Within rev-vdW-DF2, the band of the Si-O stretch of O bonded to Hf and Si (the higher in wavenumber of 2 such; one mode per cell) at the reacting site before the step O-H* + (O)2Hf(C5H5)(NMe2)* → (O)3Hf(C5H5)* + HNMe2 (earlier: HfCp(NMe2)3 binds at O-H and loses NMe2 as HNMe2, then the grafted group loses NMe2 as HNMe2 to another O-H) on amorphous SiO2 with 4.1 OH/nm² (slab model with a cell area of 1.5 nm²) (remark: not checked against measurements; one small patch, and a learned potential made the glass) is found to have an IIR per cell (E ⊥ surface) of 350 km/mol. Within r2SCAN+rVV10, the band of the rock of NH2 bonded to Si (the lower in wavenumber of 2 such; one mode per cell) at the reacting site after the step Ru(chd)(CO)3 → Ru(chd)(CO)2* + CO (chd = 1,3-cyclohexadiene) on β-Si3N4(0001) with 6.0 NH2/nm² and 6.0 NH/nm² (slab model with a cell area of 1.5 nm²) (remark: not checked against measurements; the product may have lower forms) is found to have an IIR per cell (E ⊥ surface) of 0.7 km/mol. Within r2SCAN+rVV10, the band of the antisymmetric B-H stretch of BH2 bonded to two Ge (one mode per cell) at the reacting site after the step BH3(g) → BH2* + H* (at the two atoms of one dimer (bare Ge and bare Ge)) on (2×1) reconstruction of clean Si(001) (slab model with a cell area of 2.4 nm²) (remark: not checked against measurements; the product may have lower forms) is found to have an IIR per cell (E ⊥ surface) of 0.0 km/mol. The band of the rock of CH3 bonded to C (mixed with the rock of CH2 bonded to C and N; the lower in wavenumber of 2 such; one mode per cell) at the reacting site after the step O-H* + Hf(NEtMe)4 → O-Hf(NEtMe)3* + HNEtMe on Ge(100)-(2×1) surface made up of H–Ge–Ge–OH dimers with all OH groups on one side of the row (slab model with a cell area of 1.3 nm²) was studied in DFT-PBEsol (remark: not checked against measurements; the product may have lower forms; rough, from few k-points), where its infrared intensity per cell, sum of the two in-plane polarizations equals 2.4 km/mol. The band of the bend of OH bonded to two Zn (one mode per cell) at the reacting site before the step O-H* + SiH3(NiPr2) → O-SiH3* + HNiPr2 on amorphous InGaZnO4 with 6.9 OH/nm² (slab model with a cell area of 1.2 nm²) was studied in DFT-PBEsol (remark: not checked against measurements; one small patch, and a learned potential made the glass), where its IIR per cell (E ⊥ surface) equals 1.5 km/mol. Within DFT-PBEsol, the band of the bend of OH bonded to two Al (mixed with the Si-O stretch of O bonded to two Al and Si; the 2nd highest in wavenumber of 3 such; one mode per cell) at the reacting site before the step O-SiMe3* + AlMe3 → O-AlMe2* + SiMe4 (earlier: SiMe3(NMe2) binds at O-H and loses NMe2 as HNMe2) on hydroxylated alpha-Al2O3 (0001) carrying 15.3 × 10¹⁴ bridging OH/cm² (slab model with a cell area of 1.4 nm²) (remark: not checked against measurements) is found to have an IIR per cell (E ⊥ surface) of 24 km/mol. The band of the antisymmetric Mo-Cl stretch of Cl bonded to Mo (one mode per cell) at the reacting site after the step MoO2Cl2 → MoOCl2* + O* on uncovered (111) face of platinum (slab model with a cell area of 1.1 nm²) was studied in rev-vdW-DF2 (remark: not checked against measurements; the product may have lower forms), where its IIR per cell (E ⊥ surface) equals 0.0 km/mol. The band of the rock of CH3 bonded to N (the highest in wavenumber of 3 such; one mode per cell) at the reacting site after the step SiMe3(NMe2) → SiMe3* + NMe2* on W(110), with half a layer of O in threefold hollows (2×1) (1.1 nm² cell) was studied in rev-vdW-DF2 (remark: not checked against measurements; the product may have lower forms), where its IIR per cell (E ⊥ surface) equals 2.1 km/mol. The band of the C-H stretch of CH bonded to two C and two Ta (4 modes per cell) at the reacting site after the step RuCp2 → Ru(C5H5)* + C5H5* on uncovered (110) face of tantalum (slab model with a cell area of 1.2 nm²) was studied in rev-vdW-DF2 (remark: not checked against measurements; the product may have lower forms), where its IIR per cell (E ⊥ surface) equals 1.3 km/mol. The band of the bend of OH bonded to two Hf (the 3rd highest in wavenumber of 4 such; one mode per cell) at the reacting site after the step O-H* + RuCp2 → O-Ru(C5H5)* + CpH on hydroxylated m-HfO2(-111) surface (OH coverage: 2.3 nm⁻² terminal, 2.3 nm⁻² bridging) (slab model with a cell area of 1.3 nm²) was studied in DFT-PBEsol (remark: not checked against measurements; the product may have lower forms), where its IIR per cell (E ⊥ surface) equals 9.3 km/mol. Within DFT-PBEsol, the band of the bend of OH bonded to two Zr (the lower in wavenumber of 2 such; one mode per cell) at the reacting site before the step O-HfCl3* + H2O → O-HfCl2(OH)* + HCl (earlier: HfCl4 binds at O-H and loses Cl as HCl) on hydroxylated monoclinic ZrO2(-111) slab carrying 4.5 bridging OH groups per square nanometer (slab model with a cell area of 1.3 nm²) (remark: not checked against measurements; rough, from few k-points) is found to have an infrared intensity per cell, sum of the two in-plane polarizations of 83 km/mol. The band of the antisymmetric deformation of CH3 bonded to N (the lower in wavenumber of 2 such; 2 modes per cell) at the reacting site before the step NMe2* → MeN=CH2* + H* (earlier: NMe2 is adsorbed alone) on uncovered (0001) face of ruthenium (slab model with a cell area of 1.0 nm²) was studied in r2SCAN+rVV10 (remark: not checked against measurements), where its IIR per cell (E ⊥ surface) equals 0.0 km/mol. Within DFT-PBEsol, the band of the in-plane vibration of H bonded to three Mo (the lower in wavenumber of 2 such; one mode per cell) at the reacting site after the step N2H4 → NHNH2* + H* (N2H4 dissociates at a bond to H) on Mo(110) bearing 0.5 ML O at threefold hollow sites in a (2×1) arrangement (slab model with a cell area of 1.1 nm²) (remark: not checked against measurements; the product may have lower forms) is found to have an IIR per cell (E ⊥ surface) of 0.9 km/mol.